DFT results

gas-phase ion-pair formation e⁻ + InMe(tBu) → InMe⁻ + tBu⁺ + e⁻ by PBE0-D3(BJ)//ωB97X-D3(BJ) (remark: not checked against measurements) -> thermochemical threshold energy at 0 K 7.13 eV
substitutional Ag on the Ru site at the Σ5(310)[001] symmetric tilt grain boundary of CsCl-type RuAl, solute concentration per unit boundary area: 1.18 nm⁻² by r2SCAN (remark: the solute's site lies off the boundary plane) -> shortest Ag-Al distance 2.40 Å, shortest Ag-Ru distance 2.68 Å, Bader charge of the Ag solute -0.56 e, expansion normal to the boundary, relative to the clean one 0.04 Å
SiH$_{3}$(NiPr$_{2}$) on an unpassivated Si$_{0.5}$Ge$_{0.5}$(100) film surface, buckled dimers, primitive (2×2) reconstruction, non-dissociative adsorption, θ = 0.82 nm⁻² by r2SCAN+rVV10 (remark: one random arrangement of the alloy) -> shortest bond from adsorbate H to surface Si 1.67 Å, largest change in Si-H bond length on adsorption 0.116 Å, largest change in Si-N bond length on adsorption -0.027 Å, largest change in C-N bond length on adsorption 0.013 Å
breakup of the free negative ion SiCl$_{2}$Br⁻ into SiClBr and Cl⁻ fragments by ωB97M-V//ωB97X-D3(BJ) (remark: not checked against measurements) -> dissociation energy at 0 K 2.24 eV
neutral W atom interacting with a neutral Au atom in vacuum, spin treatment: unrestricted, state: lowest found by scalar-relativistic r2SCAN -> net number of unpaired spins (1.6 Å apart) 5, net number of unpaired spins (1.8 Å apart) 5, net number of unpaired spins (2 Å apart) 5, net number of unpaired spins (2.2 Å apart) 5, net number of unpaired spins (2.4 Å apart) 5
polar orthorhombic (Pca21) Hf0.5Zr0.5O2 with Al on 6.25% of the cation sites, Y on 6.25% of the cation sites and compensating vacancies on 3.12% of the O sites, stress-free, one quasi-random Hf14Zr14Al2Y2O62 cell by PBEsol -> mean static permittivity (at fixed strain) 26.6, static permittivity along the long axis a (at fixed strain) 21.6, static permittivity along b (at fixed strain) 27.2, static permittivity along the polar axis c (at fixed strain) 31.1
dissociation of adsorbed SiFI$_{2}$ into adsorbed SiFI and I on Si/Ti-terminated C54 TiSi$_{2}$(131) (a < b < c setting) by harmonic transition-state theory on r2SCAN+rVV10//rev-vdW-DF2 (remark: the same calculation in rev-vdW-DF2 missed its lab check on barriers; the barrier may be far too high, as the path may not begin at the reactant's lowest pose) -> log10 of the forward rate constant in s⁻¹ (200 °C) 9.0, log10 of the forward rate constant in s⁻¹ (300 °C) 9.5, log10 of the forward rate constant in s⁻¹ (400 °C) 9.9, log10 of the backward rate constant in s⁻¹ (300 °C, per site at unit coverages) 1.8
glassy Ga$_{2}$O$_{3}$, O atom (bonded to 3 Ga at 1.80 to 2.01 Å), defect-free, melt-quenched sample 3 by r2SCAN with semicore states (remark: such values missed their lab check; a learned potential made the glass) -> quadrupole coupling C_Q of ¹⁷O 5.84 MHz
amorphous Al$_{2}$O$_{3}$ film surface with an areal OH density of 7.2/nm², reaction O-[C2H5]* + MoCl5 → O-MoCl4* + [C2H5]Cl at a full inhibitor layer of iodoethane (bound by EtI + H* → C2H5* + HI; 4.5 per nm²), 10 Pa gas pressure, 1.11 nm² cell by transition-state theory on optB88-vdW//r2SCAN+rVV10 (remark: not checked against measurements; from a constrained structure, not a true saddle; one patch of a glass that a learned potential made; the slab has a lower form; with estimated vibrations) -> log10 of the net rate per site in s⁻¹, ignoring competing reactions (250 °C) -17.4, log10 of the net rate per site in s⁻¹, ignoring competing reactions (400 °C) -14.0, log10 of the net rate per site in s⁻¹, ignoring competing reactions (550 °C) -11.9
clean (110) surface of molybdenum, inhibitor layer of ethanol (bound by EtOH → C2H5O* + ½ H2), 1.54 nm² surface unit cell by rev-vdW-DF2//r2SCAN+rVV10 (remark: r2SCAN+rVV10 missed its lab check on layers' densities and losses) -> saturation coverage (until sites run out or further molecules gain over 1.3 eV less than the first) 5.9 molecules per nm²
yttrium tetraboride (YB$_{4}$) (P4/mbm, no. 127), r2SCAN-optimized geometry by r2SCAN+SOC -> product ρλ of resistivity and mean free path (constant mean free path, along a) 41.5 ×10⁻¹⁶ Ω m², product ρλ of resistivity and mean free path (constant mean free path, along c) 19.9 ×10⁻¹⁶ Ω m², product ρλ of resistivity and mean free path (constant mean free path, from the conductivity's mean over directions) 30.5 ×10⁻¹⁶ Ω m²
clean (110) surface of tungsten, reaction [C4H10O3P]H* + Hf(NMe2)4 → [C4H10O3P]Hf(NMe2)3* + HNMe2 (Hf(NMe2)4 = tetrakis(dimethylamido)hafnium) at a full inhibitor layer of butylphosphonic acid (bound by BuPO3H2 → PC4H10O3* + ½ H2; 5.4 per nm²), 10 Pa gas pressure, 1.48 nm² cell by transition-state theory on optB88-vdW//r2SCAN+rVV10 (remark: not checked against measurements; from a constrained structure, not a true saddle; with estimated vibrations) -> Arrhenius activation energy of the reaction from the adsorbed state (250 °C) 5.06 eV, log10 of the rate constant of the reaction from the adsorbed state in s⁻¹ (250 °C) -40.2, log10 of the reaction probability per collision (250 °C) -51.1
a-InGaZnO$_{4}$ (cooling rate 270 K/ps), 24 Zn atoms, defect-free, melt-quenched sample 2 by LAK on r2SCAN geometries (remark: such values missed their lab check; a learned potential made the glass) -> mean size of the quadrupole coupling C_Q of ⁶⁷Zn (over all) 26.5 MHz, mean size of the quadrupole coupling C_Q of ⁶⁷Zn (over the 19 bonded to 4 O) 24.6 MHz, mean size of the quadrupole coupling C_Q of ⁶⁷Zn (over the 3 bonded to 5 O) 22.3 MHz
gas-phase dissociative ionization e⁻ + WO(NMe2) → W(NMe2) + O⁺ + 2 e⁻ by CCSD(T)//ωB97X-D3(BJ) (remark: not checked against measurements) -> thermochemical threshold energy at 0 K 20.78 eV
amorphous In-Zn-O with In:Zn = 1:5, Zn atom (bonded to 4 O at 1.92 to 2.13 Å) (the higher in coupling of 2 such), defect-free, melt-quenched sample 2 by r2SCAN with semicore states (remark: such values missed their lab check; a learned potential made the glass) -> quadrupole coupling C_Q of ⁶⁷Zn 28.7 MHz
gallium(III) nitride (GaN) (P6$_{3}$mc, no. 186), ordered alloy formed by replacing 1 out of every 6 Ga atoms with Al, WZ structure, P31m Ga$_{5}$AlN$_{6}$ cell, charge state q = 0, tension ∥ [0001], other σ$_{ij}$ = 0 by r2SCAN -> distance between the Ga-N neighbours that the load stretches most (at 0% tensile strain) 1.956 Å, distance between the Ga-N neighbours that the load stretches most (at 1% tensile strain) 1.966 Å, distance between the Ga-N neighbours that the load stretches most (at 2.5% tensile strain) 1.983 Å, distance between the Ga-N neighbours that the load stretches most (at 5% tensile strain) 2.017 Å, distance between the Ga-N neighbours that the load stretches most (at 7.5% tensile strain) 2.056 Å, distance between the Ga-N neighbours that the load stretches most (at 10% tensile strain) 2.113 Å
initially bare Ir(111), after adsorbing 1.3 N per nm², 0.76 nm² cell by RPBE//r2SCAN+rVV10 (remark: r2SCAN+rVV10 missed its lab check on level shifts) -> work function 5.38 eV, change in work function from the unmodified surface 0.02 eV
nitrided SiO2 on Si(001), model's 7 Si atoms bonded to two O and two Si in the Si in a stack by PBEsol on HSE06 geometries (remark: atoms' shifts narrowly missed their lab check; one small model of the interface; the frozen core made Si's shifts 12% too large in test molecules) -> mean initial-state Si 2p binding-energy shift (relative to the mean line inside the Si) 0.91 eV, lowest initial-state Si 2p binding-energy shift (relative to the mean line inside the Si) 0.78 eV, highest initial-state Si 2p binding-energy shift (relative to the mean line inside the Si) 1.05 eV
non-crystalline In–Ga–Zn oxide with [In]:[Ga]:[Zn] = 1:4:1, O atom (bonded to 1 Ga and 3 Zn at 1.86 to 2.19 Å), defect-free, melt-quenched sample 2 by LAK on r2SCAN geometries (remark: such values missed their lab check; a learned potential made the glass) -> quadrupole coupling C_Q of ¹⁷O 3.52 MHz
magnesia (MgO), Nb$_{Mg}$, q = +3, defect density 1×10²⁰ cm⁻³, without phonon-carrier scattering by HSE06 (partly with r2SCAN force constants) + T-matrix and Boltzmann transport (remark: the same calculation in r2SCAN missed its lab check on dopants that give free carriers; the defect's scattering is probably a little low) -> reduction of the lattice thermal conductivity at 300 K 31 %, added thermal resistivity at 300 K 8.3 m K/kW
O⁻ + MoCl(OH)⁺ ion-pair channel of gas-phase MoOCl(OH) under electron impact by CCSD(T)//ωB97X-D3(BJ) (remark: not checked against measurements; some of this molecule's thresholds have a large triples correction) -> thermochemical threshold energy at 0 K 13.28 eV
Ne/1H-WS$_{2}$ (one Ne atom, pristine free-standing monolayer) by transition-state theory on r2SCAN+rVV10 (remark: not checked against measurements; rough, by a factor of ten or more; no tunnelling) -> log10 of the rate of crossing the barrier through the sheet in s⁻¹ (per opening, from the gas at 1 bar, 25 °C) -145.3, log10 of the prefactor for crossing the barrier through the sheet in s⁻¹ (per opening, from the gas at 1 bar, 25 °C) 5.3, log10 of the rate of crossing the barrier through the sheet in s⁻¹ (per opening, from the gas at 1 bar, 400 °C) -61.1, log10 of the prefactor for crossing the barrier through the sheet in s⁻¹ (per opening, from the gas at 1 bar, 400 °C) 5.6
zinc-blende boron phosphide, Mg$_{i}$, defects of charge +2 at 1×10²⁰ cm⁻³, 300 K, single-mode relaxation time approximation, no scattering by free electrons or holes by PBEsol (partly with r2SCAN force constants) + T-matrix and Boltzmann transport (remark: the same calculation in r2SCAN missed its lab check on dopants that give free carriers; from a small supercell, whose images affect the defect strongly) -> phonon frequency (below which 50% of the heat is carried) 3.7 THz, phonon mean free path (below which 50% of the heat is carried) 880 nm
the aqueous cleavage of the Si-Si bond of SiH2(OH)-SiF3 (a cluster model of silicon) by HF, 3 further explicit waters, etchant at 1 mol/L, associative path by B3LYP-D4/C-PCM (remark: this method missed its lab check) -> Gibbs energy rise at 25 °C (between the two points that set ωB97M-V's barrier) 26.8 kJ/mol
gaseous TaBr2⁺, cation of: tantalum dibromide by ωB97M-V//ωB97X-D3(BJ) -> ground-state spin multiplicity 3
amorphous HfO$_{2}$ film surface with an areal OH density of 6.7/nm², reaction O-H* + Ru(tmm)(CO)3 → O-Ru(CO)3(tmm·H)* (Ru(tmm)(CO)3 = tricarbonyl(trimethylenemethane)ruthenium) at a full inhibitor layer of 3-hexyne (bound by hexyne + H* → C6H11*; 2.5 per nm²), less one molecule per cell,, 10 Pa gas pressure, 1.19 nm² cell by transition-state theory on HSE06-D3(BJ)//r2SCAN+rVV10 (remark: not checked against measurements; from a constrained structure, not a true saddle; one patch of a glass that a learned potential made; the product can fall back, so it assumes a further step that takes 1 s; the true top may be higher; with estimated vibrations) -> log10 of the net rate per site in s⁻¹, ignoring competing reactions (150 °C) -13.0, log10 of the net rate per site in s⁻¹, ignoring competing reactions (250 °C) -13.3, log10 of the net rate per site in s⁻¹, ignoring competing reactions (350 °C) -13.5
amorphous Si3N4 with 4.3 NH2 and 4.3 NH per nm², reaction WF6 → WF5* + F* (opening one of the surface's Si-N bonds), 1.16 nm² cell by HSE06-D3(BJ)//r2SCAN+rVV10 (remark: not checked against measurements; its edge-sharing tetrahedra may be unusually reactive; one patch of a glass that a learned potential made; the slab has a lower form) -> reaction energy (from the separated reactants to the adsorbed products) -1.67 eV
tBuNH2 adsorbed on hydroxylated monoclinic ZrO2(-111), with 4.5 bridging OH per nm², non-dissociative adsorption, θ = 0.75 nm⁻² by rev-vdW-DF2//r2SCAN+rVV10 (remark: not checked against measurements) -> adsorption energy (negative if bound) -1.27 eV
the aqueous cleavage of the Si-O bond of SiF3-OSi(OSiH3)3 (a cluster model of SiO2) by acid hydrolysis with H3O⁺, 3 further explicit waters, etchant at 1 mol/L, associative path by ωB97M-V/C-PCM//B3LYP-D4 (remark: this method missed its lab check; the change with temperature is unreliable; probably too high, as the hydronium must stay beside the bond) -> log10 of the Eyring rate per bond in s⁻¹ (80 °C, 1 mol/L of etchant) -2.3, log10 of the Eyring rate per bond in s⁻¹ (160 °C, 1 mol/L of etchant) -1.7
initially clean diamond(100)-(2×1) with symmetric dimers after adsorption of 7.9 H atoms per nm², removal of one surface atom as CH(g), surface unit cell of 1.01 nm² by r2SCAN+rVV10 (remark: not checked against measurements; an upper bound; its electronic state is in doubt; r2SCAN+rVV10's magnetism here may be an artefact) -> removal energy (at the easiest site found, with any ligands taken from the surface) 10.19 eV
uncovered (111) face of CoSi$_{2}$ with a terminal silicon–cobalt–silicon trilayer, surface Co atom (bonded to 6 Si, and to C and Al of the adsorbate; 0.1 Å below the adsorbate-free surface's top heavy atom) beside intact adsorbed AlMe3, coverage 0.91 × 10¹⁴ cm⁻² by r2SCAN on r2SCAN+rVV10 geometries (remark: at best metastable, as a reacted form is lower) -> Bader charge of Co (ground state) -0.59 e, Bader charge of Co (with the core hole, counting its charge) -0.39 e
single Sn atom on free-standing graphene with a V4 pore formed by removing a C atom together with its three nearest neighbours, 6 rim atoms each capped by one H by RPBE on r2SCAN+rVV10 geometries (remark: not checked against measurements) -> barrier to pass through the sheet from where it lands 1.35 eV